Simulation summary

With DFT (PBEsol), we obtain for ordered Sn0.5Ge0.5 (F-43m) a bulk modulus of 53 GPa.